| Formula | Space group | Case | Theory | Remark | Specific surface energy [J m⁻²] |
|---|---|---|---|---|---|
| RhO2 | Pa-3 | (111) surface, 8.3 Å film | DFT-HSE06 | doubtful: it includes the strain energy of another functional's geometry | 1.4 |
| TiAl2 | I41/amd | (001) surface, 18.1 Å film | EAM (force field) | - | 1.1 |
| cubic CaGa2Mg | Fm-3m, No. 225 | (110) face, t_film = 12.2 Å | DFT (LDA) | doubtful: it includes the strain energy of another functional's geometry | 0.8 |
| tetragonal F4Tl2Zn | I4/mmm, No. 139 | (001) face, t_film = 13.8 Å | DFT (LDA) | - | 0.2 |
| perovskite CrEuO3 | - | (001) face, t_film = 8.0 Å | DFT-PBEsol | not the ground state; doubtful: a label or description may not fit the structure that was computed | 1.3 |
| tetragonal In4Sc5Zr | P4/mmm, No. 123 | (110) face, t_film = 4.6 Å | DFT (LDA) | doubtful: it includes the strain energy of another functional's geometry | 1.3 |
| WIr3 | Pm-3m | (111) surface, 6.7 Å film | WC | doubtful: it includes the strain energy of another functional's geometry | 2.7 |
| tetragonal CHfSiZr | P4/mmm, No. 123 | (110) face, t_film = 12.5 Å | DFT-r2SCAN | - | 1.0 |
| trigonal CoRh | P-3m1, No. 164 | (10-10) face, t_film = 4.5 Å | DFT-r2SCAN | doubtful: this method may have relaxed the cell to another structure than the given one | 2.4 |
| orthorhombic As3GaIn2 | Cmc21, No. 36 | (100) face, t_film = 4.1 Å | DFT-PBEsol | - | 0.5 |
| orthorhombic CuHf6Zn5 | Immm, No. 71 | (001) face, t_film = 6.9 Å | SevenNet-0 (machine-learned potential) | - | 1.6 |
| BaRh2Zn | R3m | (11-20) surface, 8.7 Å film | DFT-HSE06 | doubtful: it includes the strain energy of another functional's geometry | 1.1 |
| LiScPdGe | F-43m | (110) surface, 4.4 Å film | DFT-r2SCAN | - | 1.2 |
| Nb3MoRu2 | P4/mmm | (110) surface, 9.0 Å film | rev-vdW-DF2 | doubtful: it includes the strain energy of another functional's geometry | 2.6 |
| rock-salt SbY | Fm-3m, No. 225 | (001) face, t_film = 18.4 Å | PET-OMat-S (machine-learned potential) | - | 0.5 |
| MgNd2TiO6 | P21/c | (010) surface, 5.6 Å film | SevenNet-0+D3(BJ) (machine-learned potential) | - | 1.5 |
| tetragonal GeMg4Rh5 | P4/mmm, No. 123 | (110) face, t_film = 8.6 Å | DFT-HSE06 | doubtful: it includes the strain energy of another functional's geometry | 1.6 |
| rhombohedral Hf2N4TiZr | R-3m, No. 166 | (11-20) face, t_film = 7.9 Å | DFT-PBEsol | - | 3.0 |
| rhombohedral AuIn4Ni2 | R-3m, No. 166 | (10-11) face, t_film = 7.2 Å | DFT-HSE06 | doubtful: it includes the strain energy of another functional's geometry | 0.8 |
| monoclinic CoCrP2 | P21/m, No. 11 | (001) face, t_film = 17.3 Å | N12 | doubtful: it includes the strain energy of another functional's geometry | 2.2 |
| monoclinic Ba6IrO2 | C2/m, No. 12 | (010) face, t_film = 4.4 Å | DFT-r2SCAN | - | 0.3 |
| tetragonal BaGa2IrPt | P4/nmm, No. 129 | (100) face, t_film = 6.6 Å | r2SCAN-L | doubtful: it includes the strain energy of another functional's geometry | 0.9 |
| orthorhombic CdPb2S3 | Immm, No. 71 | (100) face, t_film = 4.0 Å | DFT-PBEsol | - | 0.3 |
| monoclinic Ca5O6Zn | C2/m, No. 12 | (010) face, t_film = 5.0 Å | r2SCAN+D3(BJ) | - | 1.9 |